{"compound": "SrCaOsH6", "space_group": "F-43m", "system": "(110) surface, 7.8 Å film", "method": "GGA-PBEsol", "electron affinity [eV]": 2.20}
{"compound": "(11-20) La3 Lu1 O6 surface", "space_group": "No. 156", "system": "thickness t = 3.9 Å", "method": "GGA-PBE", "electron affinity [eV]": 1.53}
{"compound": "InAl4Sb5", "space_group": "R3m", "system": "(11-20) surface, 6.7 Å film", "method": "GGA-PBE", "electron affinity [eV]": 4.72}
{"compound": "B6As", "space_group": "R-3m", "system": "(10-11) surface, 9.7 Å film", "method": "HSE", "remark": "doubtful: the step to a band edge, which was taken from another method's bands, may not hold here", "electron affinity [eV]": 4.99}
{"compound": "cubic diamond (carbon)", "system": "(111) face, 18.6 Å slab, dangling bonds saturated with H", "method": "r²SCAN", "electron affinity [eV]": 0.48}
{"compound": "(001) cesium iodide surface", "space_group": "No. 225", "system": "thickness t = 15.6 Å", "measured": "CsI (Pm-3m): electron affinity 0.1 eV", "method": "LDA", "electron affinity [eV]": 1.78}
{"compound": "(010) Al2 As2 Ga1 P1 surface", "space_group": "No. 44", "system": "thickness t = 12.0 Å", "method": "GGA-PBE", "electron affinity [eV]": 4.12}
{"compound": "CdHgSTe", "space_group": "R3m", "system": "(11-20) surface, 4.4 Å film", "method": "GGA-PBEsol", "electron affinity [eV]": 3.89}
{"compound": "(11-20) ordered CdS0.5Se0.5 surface", "space_group": "No. 156", "system": "thickness t = 6.4 Å", "method": "PBE+D3(BJ)", "electron affinity [eV]": 4.09}
{"compound": "rubidium borohydride", "system": "film, in (001) orientation,, approximately 10 Å thick, indexed in the ordered unit cell, with F on the outermost H sites", "method": "HSE", "electron affinity [eV]": 0.76}
{"compound": "InAlGa2P4", "space_group": "Cm", "system": "(010) surface, 9.9 Å film", "method": "PBE+D3(BJ)", "electron affinity [eV]": 3.93}
{"compound": "(100) silver selenide surface", "space_group": "No. 63", "system": "thickness t = 4.6 Å", "method": "HSE06@PBE", "electron affinity [eV]": 3.49}
{"compound": "arsenic telluride", "system": "nanosheet", "method": "HSE06@PBE", "electron affinity [eV]": 3.43}
{"compound": "Mg6SiSnGe", "space_group": "Imm2", "system": "(100) surface, 4.6 Å film", "method": "GGA-PBEsol", "electron affinity [eV]": 3.40}
{"compound": "(100) zirconium germanate surface", "space_group": "No. 119", "system": "thickness t = 7.7 Å", "method": "optB86b-vdW", "electron affinity [eV]": 4.21}
{"compound": "(001) calcium oxide surface", "system": "thickness t = 11.9 Å", "measured": "CaO (Fm-3m): electron affinity 0.8 eV (approximate)", "method": "HSE06@PBE", "electron affinity [eV]": 0.99}
{"compound": "W2MoS3Se3", "space_group": "Cm", "system": "sheet, 2 layers", "method": "PBE0@PBE", "remark": "doubtful", "electron affinity [eV]": 3.54}
{"compound": "hexagonal diamond Si", "space_group": "P63/mmc", "system": "(10-10) surface, 13.3 Å film, hydrogen-capped", "method": "GGA-PBEsol", "electron affinity [eV]": 3.88}
{"compound": "(11-20) Al1 Ga1 In1 Sb3 surface", "space_group": "No. 156", "system": "thickness t = 6.6 Å", "method": "SCAN", "electron affinity [eV]": 4.72}
{"compound": "(11-20) Na6 Si1 Te1 surface", "space_group": "No. 187", "system": "thickness t = 5.3 Å", "method": "GGA-PBE", "electron affinity [eV]": 1.67}
{"compound": "(100) anatase-type zirconia surface", "system": "thickness t = 4.0 Å", "measured": "ZrO2 (phase not stated): electron affinity 2.5 eV", "method": "AM05", "electron affinity [eV]": 3.06}
{"compound": "silica", "system": "film, in (110) orientation,, ca. 12 Å thick, outermost oxygen exchanged for sulfur", "method": "PBE0@PBE", "electron affinity [eV]": 3.12}
{"compound": "(11-20) F6 Fe1 Li1 Rb2 surface", "space_group": "No. 164", "system": "thickness t = 12.1 Å", "method": "GGA-PBEsol", "electron affinity [eV]": 4.81}
{"compound": "(100) Ca1 O6 Sr1 Ti2 surface", "space_group": "No. 121", "system": "thickness t = 8.1 Å", "method": "HSE", "electron affinity [eV]": 3.12}
{"compound": "MgCdS2", "space_group": "R-3m", "system": "(11-20) surface, 3.8 Å film", "method": "r²SCAN", "electron affinity [eV]": 3.86}
{"compound": "(010) Cd1 Mg1 Te4 Zn2 surface", "space_group": "No. 8", "system": "thickness t = 11.0 Å", "method": "GGA-PBEsol", "electron affinity [eV]": 3.62}
{"compound": "(11-20) Cd1 Mg1 S1 Te1 surface", "space_group": "No. 156", "system": "thickness t = 6.5 Å", "method": "PBE+D3", "electron affinity [eV]": 3.37}
{"compound": "(101) defect stannite zinc thiogallate surface", "system": "thickness t = 18.6 Å", "method": "GGA-PBE", "electron affinity [eV]": 4.32}
{"compound": "(010) Be3 S1 Se2 Te1 Zn1 surface", "space_group": "No. 8", "system": "thickness t = 7.6 Å", "method": "LDA", "electron affinity [eV]": 4.28}
{"compound": "aluminum nitride", "system": "film, in (11-20) orientation,, ca. 11 Å thick, outermost aluminum exchanged for indium", "method": "rSCAN", "electron affinity [eV]": 3.70}
{"compound": "lead(II) oxide", "space_group": "No. 31", "system": "nanosheet, 3-layer slab", "method": "HSE06@PBE", "electron affinity [eV]": 2.65}
{"compound": "I8 Mg1 Pb3", "space_group": "No. 10", "system": "nanosheet, 1 ML", "method": "PBE+D3(BJ)", "electron affinity [eV]": 3.51}